Calculations on zirconium selenide (ZrSe) (P4/nmm) with DFT (r2SCAN) yield a volume per atom of 21 A^3/atom. With PET-OMat-S+D3(BJ) (machine-learned potential), we obtain for HfSe2 (hafnium diselenide) (R-3m) (external pressure of 2 GPa) a volume per atom of 24 A^3/atom. Calculations on Rb2NaInI4 (P2/m) with DFT (r2SCAN) yield a volume per atom of 44 A^3/atom. With DFT (PBEsol), we obtain for intermetallic MgTiPd2 (Fm-3m) a volume per atom of 15 A^3/atom. With PET-OMat-S (machine-learned potential), we obtain for hafnium nickel silicide (HfNiSi2) (Pmn21) a volume per atom of 14 A^3/atom. With DFT (PBEsol), we obtain for indium gallium aluminum arsenide (In2Ga2AlAs5) (I-4m2) (+1.6% isotropic strain within the (001) plane) a volume per atom of 25 A^3/atom. Calculations on rhenium silicide (Re3Si4) (I4/mmm) (external pressure of 8 GPa) with SG4 yield a volume per atom of 13 A^3/atom. With DFT (PBEsol), we obtain for titanium rhenium silicide (TiReSi) (P-62m) a volume per atom of 14 A^3/atom. With DFT (PBEsol), we obtain for intermetallic TiFeIrGa (F-43m) a volume per atom of 13 A^3/atom. With DFT (r2SCAN), we obtain for yttrium aluminum nitride (YAl3N4) (I-42m) a volume per atom of 12 A^3/atom. With DFT (r2SCAN), we obtain for AgAlC4P2N2 (Cmm2) a volume per atom of 27 A^3/atom. Calculations on Mg3ZnSe4 (Amm2) with DFT (r2SCAN) yield a volume per atom of 25 A^3/atom. With r2SCAN+D3(BJ), we obtain for Te2Se (R3m) (-2% isotropic strain within the (0001) plane) a volume per atom of 30 A^3/atom. Calculations on scandium silver copper silicide (ScAgCuSi) (F-43m) with LAK yield a volume per atom of 16 A^3/atom. With DFT (r2SCAN), we obtain for HfRhCuAl (F-43m) a volume per atom of 15 A^3/atom. With SevenNet-0 (machine-learned potential), we obtain for Na4Ta3NbO12 (Im-3m) a volume per atom of 13 A^3/atom.